Simulation summary

formula, case, method, remark, result
6-layer WSe2 stacked AbA CaC AbA CaC AbA BcB from the bottom up, "stacking written from the bottom layer up, anion sites capitalized", r2SCAN+rVV10, not checked against measurements, mean electrostatic potential at layer 2's atoms minus layer 1's (from the bottom) 54.1 mV; electron transfer upward from layer 1 to layer 2 -1.53 ×10¹² cm⁻²; mean electrostatic potential at layer 3's atoms minus layer 2's (from the bottom) -46.7 mV; electron transfer upward from layer 2 to layer 3 1.50 ×10¹² cm⁻²; mean electrostatic potential at layer 4's atoms minus layer 3's (from the bottom) 47.0 mV; electron transfer upward from layer 3 to layer 4 -1.50 ×10¹² cm⁻²
AbA–CaC–BcB–CaC–AbA–BcB-stacked 6-layer MoS2, "stacking written from the bottom layer up, anion sites capitalized", rev-vdW-DF2, not checked against measurements, mean electrostatic potential at layer 2's atoms minus layer 1's (from the bottom) 71.6 mV; mean electrostatic potential at layer 3's atoms minus layer 2's (from the bottom) 62.3 mV; mean electrostatic potential at layer 4's atoms minus layer 3's (from the bottom) -62.2 mV; mean electrostatic potential at layer 5's atoms minus layer 4's (from the bottom) -63.5 mV; mean electrostatic potential at layer 6's atoms minus layer 5's (from the bottom) -71.6 mV